First-principles data

| Formula | Symmetry | System | Theory | Undoped Seebeck coefficient at 600 K [μV/K] |
|---|---|---|---|---|
| HfSTe | C2/m | temperature: 600, bands: hse06 | Boltzmann transport at a constant relaxation time (r2SCAN's bands fitted to HSE06's, with spin-orbit coupling) | -13 |